First-principles data

- H_i point defect near the interface of a-ZrO2 on a-Al2O3, 5.8 Å into the amorphous ZrO2 from interface 2, bonded to 1 O at charge +1, bonded to 2 Zr at charge -1: TASK (remark: one site in one model; a metastable level in HSE06; the H stays a proton, with its electrons on the stack's own atoms; the same calculation in HSE06 missed its lab check) E_t − E_v (0/-1), a-ZrO2 2.07 eV
- reaction iPr-dad* → CH3CH(CH3)NCHCH* + CH3CH(CH3)N* on Ni/Si-terminated NiSi(010) (axes b < a < c), iPr-dad: 1,4-diisopropyl-1,4-diazabutadiene: r²SCAN+rVV10//rev-vdW-DF2 (remark: the same calculation in rev-vdW-DF2 missed its lab check) activation energy from the adsorbed reactant 0.69 eV, apparent activation barrier, referenced to the gas-phase reactant -3.05 eV
- bare, unpassivated (110) InP, Cl atom (in Cl2HSi; bonded to Si; one of 2 alike) of reacted SiHCl3 (split into Cl2HSi (on P) and Cl (on In)), coverage 0.68 per nm²: HSE06 ΔSCF on r²SCAN+rVV10 geometries (remark: its lab check passed, but had no case like this; other products may be lower) E_B(Cl 2p3/2) (adsorbate-free surface E_vac = 0, calibrated to one experimental line) 205.00 eV
- amorphous multicomponent oxide with In, Ga and Zn cations in a mole ratio of 3:2:1, O atom (of a hydroxyl; neighbours Ga at 2.04 Å (which has 5 O), In at 2.22 Å (6 O), In at 2.41 Å (6 O); H at 0.972 Å; 0.97 Å from the defect) at interstitial H (charge +1; as a hydroxyl; nearest metals Ga at 2.5 Å, In at 2.6 Å, In at 2.8 Å, In at 3.1 Å and In at 3.3 Å): LAK with a full core hole on r²SCAN geometries (remark: such values missed their lab check; a learned potential made the glass) defect-induced shift of the same atom's O K-edge onset 1.94 eV, O K-edge absorption centroid shift relative to the same atom without the defect 0.80 eV